Computed values

## Si dangling bond (Si₂O back-bonds) near the interface of SiO2 with Si0.75Ge0.25(001) strained to the Si lattice, 0.7 Å into the Si0.75Ge0.25 from interface 2, total charge 0, reaction: Si-H + H′2 → Si-H′ + HH′
r²SCAN+rVV10 results
remark: one path at one site in one model; the same calculation in HSE06 missed its lab check
forward activation energy: 1.47 eV

## porous OSG (SiCOH) with CH3/Si = 2/3 (Si27C18O45H54 cell), reaction Si-CH3 + HCl → Si-Cl + CH4 of one molecule with one Si-CH3 bond, at one 1.83 Å bond picked as typical, with the attacked Si bonded to 3 O and 1 C, and the leaving C to 3 H and 1 Si at angles of 110°, 111° and 111° to the bond
rev-vdW-DF2 on r²SCAN+rVV10 geometries results
remark: barely checked against measurements; the glass is a bond-switching model; probably about 0.2 eV too low, to judge by coupled cluster on molecules
energy of the activated complex relative to the free gas and the bare glass: 1.63 eV
E_a (from the molecule's lowest state next to the bond): 2.02 eV

## adsorbate-free Cu (111) facet, B atom (bonded to 3 H, and to 3 Cu of the surface) of intact adsorbed BH3, coverage 1.14 per nm²
r²SCAN ΔSCF on r²SCAN+rVV10 geometries results
remark: not checked against measurements
shift in B 1s core ionisation energy (binding energy plus adsorbate-free surface work function) relative to boron attached to 3 H in BH3 gas: -5.21 eV
initial-state B 1s binding energy shift (vs. B bound to 3 H in gaseous BH3, work function of the adsorbate-free surface added): 0.03 eV
relaxation contribution to the B 1s chemical shift relative to B bonded to 3 H in the free BH3 molecule, after addition of the adsorbate-free substrate's work function: -5.24 eV

## monoclinic ZrO2 (P21/c), Hg on Zr's site, net spin 1 μB at charge +1 and 0 μB at charge 0, in a metastable form at charge +1
HISS results
remark: such values missed their lab check
Franck–Condon shift d_FC in charge state +1, from the geometry of charge state 0: 1.00 eV
S_HR in charge state +1, from the geometry of charge state 0: 25
effective harmonic phonon energy of the q = +1 potential energy curve in the +1/0 configuration coordinate diagram: 33 meV
Franck–Condon shift d_FC in charge state 0, from the geometry of charge state +1: 1.12 eV
S_HR in charge state 0, from the geometry of charge state +1: 30
effective harmonic phonon energy of the q = 0 potential energy curve in the +1/0 configuration coordinate diagram: 32 meV